Computed values

Compound & Symmetry & System & Functional & Remark & Result \\
\hline
C diffusion along the coincidence interface of Ir(111) with N-terminated wurtzite AlN(000-1) & - & matched at 4:3 surface cells, rotated by 30°, AlN strained by 1% and 1% & DFT (PBEsol) & the same calculation in r2SCAN missed its lab check; an idealized interface & migration barrier of the interstitial C (along [-101]) 1.11 eV; migration barrier of the interstitial C (along [1-21]) 1.11 eV \\
gaseous MnCp(CO)2(N2)⁻ & - & doublet, in loosely held pieces, anion of: dicarbonyl(cyclopentadienyl)(dinitrogen)manganese & ωB97X-D3(BJ) & - & zero-point energy 2.901 eV \\
cubic diindium trioxide & - & interstitial F (F(i)), spin magnetic moments of 2 and 1 μB in charge states +1 and 0, respectively & DD-r2SCAN & the same atoms are lower as another defect; the host also self-traps holes; such values missed their lab check & vertical photoionization energy (hole release from charge +1) 1.87 eV \\
the aqueous cleavage of the In-N bond of InF2(H2O)-NHIn(OH)2(H2O) (a cluster model of InN) by HF with H3O⁺ & - & 3 further explicit waters, etchant at 1 mol/L, its parts already together, a path on which the metal first binds the new group & PBE0-D3(BJ)/SMD//B3LYP-D4 & this method missed its lab check; the metal has fewer neighbors than in many solids, so may react far more easily than its film; the metal may hold too few waters; ωB97M-V's barriers on metals are below measured ones; forms with a further bridge, which can be much lower, were left out & Gibbs energy barrier at 25 °C (largest rise from the reactants or any minimum reached first) 78.3 kJ/mol; log10 of the Eyring rate per bond in s⁻¹ (25 °C, 1 mol/L of preassociated etchant) -0.9 \\
bare tetragonal SrTiO3(001), SrO-ended & - & ordered monolayer of the alcohol C4H10O (R-OH → RO* + H*, R = butyl, H* on a surface anion) & optB88-vdW on rev-vdW-DF2 geometries & not checked against measurements; a small difference, which magnifies errors & reaction energy per added molecule (on going from 3.30 to 4.95 per nm², negative if favourable) -1.4 eV \\
bare (0001) surface of hexagonal La2O3 & - & band of the antisymmetric deformation of CH3 bonded to Si (6 modes per cell) at the reacting site after the step SiMe3(NMe2) → SiMe3* + NMe2*, simulation cell of 1.2 nm² & DFT (PBEsol) & such values missed their lab check in r2SCAN+rVV10; the product may have lower forms & harmonic wavenumber (intensity-weighted mean) 1386 cm-1 \\
clean InP(111)A-2×2 & - & reaction GaCl3(g) → GaCl2* + Cl* (dissociative adsorption; GaCl2 goes to the P atom and Cl to the In atom) at two bonded surface atoms (bare In and bare P), 1.80 nm² cell & rev-vdW-DF2//r2SCAN+rVV10 & not checked against measurements & adsorption energy before reaction (negative if bound) -1.87 eV; reaction energy (from the separated reactants to the product, at the best site found) -0.36 eV \\
θ-Al2O3 & C2/m & Hf on Al's site next to Si on Al's site, charge -1, spin 1/2, on the Al site with 4 O at a mean 1.77 Å and the Al site with 6 O at a mean 1.93 Å, about Cs symmetry, nucleus: Al with 6 O at 1.82 to 2.03 Å, 4.59 Å from the atom with the most spin & HSE06 hybrid DFT & the isotropic part lacks core polarization & principal ²⁷Al hyperfine value (smallest in size) 40.1 MHz; principal ²⁷Al hyperfine value (middle in size) 40.3 MHz; principal ²⁷Al hyperfine value (largest in size) 46.0 MHz \\
titanium(III) nitride (TiN) & Fm-3m, no. 225 & ordered substitutional alloy with Mn occupying 1/8 of the Ti sites, neutral Ti7MnN8 cell of symmetry Fm-3m & DFT (PBEsol) & - & mean lattice constant a (of the host's cell) 4.197 Å \\
hafnium zirconate (HfZrO4) & Pc, no. 7 & complex of a substitutional Y impurity at the Hf site and interstitial H (Y(Hf)–H(i)), polar orthorhombic phase, Hf and Zr in alternate (001) planes, charge +1, spin 1/2, about C1 symmetry, nucleus: O with 2 Zr at 2.11 to 2.16 Å, 1 O at 2.34 Å and 1 Y at 2.38 Å, with the most spin & DD-PBE0 on HSE06 geometries & - & isotropic ¹⁷O hyperfine coupling a -46.3 MHz; axial ¹⁷O hyperfine coupling b (A∥ = a + 2b) -91.8 MHz; quadrupole coupling eQVzz/h of ¹⁷O -9.94 MHz; net spin on the atom (in its Voronoi cell) 0.590 electrons \\
1L WS2 covered by amorphous HfO2 & - & O atom (bonded to 3 Hf at 2.00 to 2.18 Å; 2.4 Å from the defect's centre; 4.1 Å into the amorphous HfO2 from the interface) at an O vacancy (charge +1; spin moment 1 μB; 3.2 Å into the amorphous HfO2 from the interface) in a stack & HSE06 on HSE06+D3(BJ) geometries & one small model of the interface & intrinsic-atomic-orbital (IAO) charge of O (ground state) -0.77 e \\
amorphous In-Zn-O with In:Zn = 5:1 & - & O atom (bonded to 4 In; 3.22 Å from the defect) at interstitial H (charge -1; as a hydroxyl; nearest metals Zn at 2.4 Å, Zn at 2.4 Å, Zn at 2.5 Å, In at 2.5 Å and In at 3.1 Å) & r2SCAN meta-GGA & not checked against measurements; a learned potential made the glass; metals trap two of the electrons, and in HSE06 such forms are almost never as stable as charge +1; includes a lasting rearrangement of the glass; without the cell's charged background, about 0.2 eV higher per unit of positive charge; with the core hole its sign may differ & initial-state O 1s binding-energy shift (relative to its element's mean in the defect-free film) -0.46 eV; initial-state O 1s binding-energy shift (relative to the same atom without the defect) -0.29 eV \\
amorphous In-Ga oxide (In:Ga = 1:1) & - & Ga atom (with a share of the trapped electrons; neighbours O at 1.89, 1.93 and 1.96 Å; nearest metal In at 2.77 Å; 1.69 Å from the defect) at an O vacancy with one H 3.2 Å away (charge -1; as H on metal; the missing O was bonded to 3 In and 1 Ga; the metals nearest to the vacant site are Ga at 1.7 Å, In at 1.8 Å, In at 2.5 Å, Ga at 3.6 Å and Ga at 3.7 Å) & LAK on r2SCAN geometries & such values missed their lab check; a learned potential made the glass; metals trap two of the electrons, and in HSE06 such forms are almost never as stable as charge +1 & quadrupole coupling C_Q of ⁷¹Ga -28.1 MHz; field-gradient asymmetry η 0.11 \\
amorphous SiOₓ with x = 1.75 (modelled as Si40O70) & - & reaction Si-O + HCl → Si-Cl + H-O of one molecule with one Si-O bond, lowest found in a search over such bonds & r2SCAN+rVV10 & barely checked against measurements; the glass is a bond-switching model; probably about 0.2 eV too low, to judge by coupled cluster on molecules & transition-state energy (relative to the free gas and the empty glass) 0.25 eV \\
amorphous Ga-Zn-O with Ga:Zn = 2:1 & - & O atom (bonded to 2 Ga and 1 Zn; to 2 Ga and 2 Zn without the defect; 2.45 Å from the defect) at an O vacancy holding two H (charge +2; as one H on metal and a hydroxyl; the missing O was bonded to 2 Ga and 2 Zn; nearest metals Ga at 1.7 Å, Ga at 2.3 Å, Zn at 2.4 Å, Zn at 2.5 Å and Ga at 3.5 Å) & r2SCAN meta-GGA & not checked against measurements; a learned potential made the glass; without the cell's charged background, about 0.2 eV higher per unit of positive charge; with the core hole its sign may differ & initial-state O 1s binding-energy shift (relative to its element's mean in the defect-free film) 0.26 eV; initial-state O 1s binding-energy shift (relative to the same atom without the defect) 0.30 eV \\
F-43m BP containing 6.7×10²⁰ cm⁻³ of S_P defects (1.56% of P sites) & - & neutral dopants arranged periodically, fixed undoped r2SCAN cell, without spin-orbit interaction & LAK on r2SCAN geometries & not checked against measurements & Fermi level above the conduction band edge 0.181 eV \\
amorphous Ga-Zn-O with Ga:Zn = 1:1 & - & Ga atom (neighbours O at 1.82, 1.85 and 1.86 Å; H at 1.65 Å; nearest metal Zn at 3.03 Å; 1.65 Å from the defect) at an O vacancy holding one H (charge +1; as H on metal; the missing O was bonded to 2 Ga and 1 Zn; nearest metals Zn at 1.9 Å, Ga at 2.0 Å, Ga at 3.1 Å, Zn at 3.3 Å and Zn at 3.5 Å) & HSE06 on r2SCAN geometries & such values missed their lab check; a learned potential made the glass & quadrupole coupling C_Q of ⁷¹Ga -9.8 MHz; field-gradient asymmetry η 0.27 \\
vacant As site close to the coherent, pseudomorphic In0.5Al0.5As/In0.5Ga0.5As(001) interface & - & 2.2 Å from interface 1 on the In0.5Al0.5As side, at a site with 2 Al and 2 In nearest neighbours & HSE06 hybrid DFT & one site in one model; the defect moves or rebonds away from this site; includes a wider rearrangement of the stack; not converged with the cell's size; this method missed its lab check & effective correlation energy U (charge -2) -0.20 eV \\
NH2/NH-terminated β-Si3N4(0001) (6.0 NH2 nm⁻², 6.0 NH nm⁻²) & - & band of the antisymmetric C-H stretch of CH3 bonded to N (one mode per cell) at the reacting site after the step N-Hf(NH2)(NEtMe)2* + NH3 → N-Hf(NH2)2(NEtMe)* + HNEtMe (earlier: Hf(NEtMe)4 binds at N-H and loses NEtMe as HNEtMe, then NH3 replaces the grafted group's NEtMe with NH2, releasing HNEtMe), simulation cell of 1.5 nm² & r2SCAN+rVV10 & not checked against measurements; the product may have lower forms & infrared intensity (per cell, field normal to the surface) 2.0 km/mol \\
amorphous multicomponent oxide with In, Ga and Zn cations in a mole ratio of 5:1:6 & - & In atom (bonded to 6 O; 3.77 Å from the defect) at an O vacancy holding one H (charge -1; as H on metal; the missing O was bonded to 3 In and 1 Ga; nearest metals In at 2.2 Å, In at 2.6 Å, Ga at 2.7 Å, In at 2.8 Å and In at 3.3 Å) & HSE06 on r2SCAN geometries & such values missed their lab check, which had only other elements; a learned potential made the glass; it may ionize in a larger cell; metals trap two of the electrons, and in HSE06 such forms are almost never as stable as charge +1 & quadrupole coupling C_Q of ¹¹⁵In 215 MHz \\
reaction Ta(CH3)3Cl2* → Ta(CH2)(CH3)2Cl2* + H* on Al-terminated Al3Ta(110) precovered with 5.0 C2H5 per nm² & - & A = 1.4 nm² & harmonic transition-state theory on RPBE//rev-vdW-DF2 & the layer rearranges into a higher form than its reference, and a lower one may exist; a lower path may have been missed; may be too fast, as any rise to the separated fragments isn't counted; the reactant is unbound in this method, so this means little & log10 of the forward rate constant in s⁻¹ (200 °C) -23.7; log10 of the forward rate constant in s⁻¹ (300 °C) -17.6; log10 of the forward rate constant in s⁻¹ (400 °C) -13.3 \\
amorphous form of InGaZnO4 & - & metal atom (of those within 4 Å) whose 1s level changes most at interstitial H (charge +1) & LAK ΔSCF on r2SCAN geometries & not checked against measurements; a learned potential made the glass; without the cell's charged background, about 0.2 eV higher per unit of positive charge; some sites include a lasting rearrangement of the glass & core-level Ga 2p binding-energy shift (relative to its element's mean in the defect-free film, mean over 26 sites where that is Ga) 0.28 eV; core-level Ga 2p binding-energy shift (relative to its element's mean in the defect-free film, lowest of 26 sites where that is Ga) -0.15 eV; core-level Ga 2p binding-energy shift (relative to its element's mean in the defect-free film, highest of 26 sites where that is Ga) 0.66 eV; core-level Ga 2p binding-energy shift (relative to its element's mean in the defect-free film, mean over the 18 sites where it's bonded to 4 O) 0.31 eV; core-level In 3d binding-energy shift (relative to its element's mean in the defect-free film, mean over 13 sites where that is In) 0.12 eV \\
initially bare GaN(10-10), after adsorbing 9.1 HBr per nm² & - & removal of one surface atom as NH3(g), 0.99 nm² cell & r2SCAN+rVV10 & not checked against measurements; a rebuilt layer, which a real surface needn't reach; an upper bound & removal energy (at the easiest site found, with any ligands taken from the surface) 0.51 eV \\
baddeleyite (zirconium(IV) oxide) & - & complex of a substitutional F impurity at the O site and a substitutional Ti impurity at the Zr site (F(O)–Ti(Zr)), S = 1/2 center of charge 0 and roughly C1 symmetry, on the O site coordinated by 3 Zr at 2.09 Å on average & DD-PBE0 on HSE06 geometries & - & net spin on all the F atoms 0.01 electrons; net spin on all the O atoms 0.07 electrons; net spin on all the Ti atoms 0.90 electrons; net spin on all the Zr atoms 0.02 electrons \\